crystal & system & theory & remark & result \\
\hline
low-cristobalite SiO2(101) carrying 4.9 single silanol (≡Si–OH) sites per nm² & etch step (*O)Si(OH)3 + H2O(g) → *OH + Si(OH)4(g) (H2O breaking the last Si-O back bond; once the site has reacted with 2 H2O), 1.63 nm² cell & rev-vdW-DF2//r2SCAN+rVV10 & not checked against measurements & adsorption energy before reaction (negative if bound) -0.77 eV; reaction energy (from the separated reactants to the separated products) 0.72 eV; reaction energy (from the separated reactants to the separated products, at the best site found) 0.61 eV; reaction energy (from the separated reactants to the adsorbed products, before desorption) -0.36 eV; desorption energy of the gaseous product 1.08 eV \\
Si(100)-(2×1):H with one H on each dimer atom & etch step (*Ge)2(*GeH)SiH + HCl(g) → (*Ge)(*GeH)SiHCl + *GeH (HCl breaking the Si-Ge back bond; Ge in place of three of the site's Si neighbours), 1.18 nm² cell & rev-vdW-DF2//r2SCAN+rVV10 & not checked against measurements & adsorption energy before reaction (negative if bound) -0.17 eV; reaction energy (from the separated reactants to the product, at the best site found) -0.09 eV \\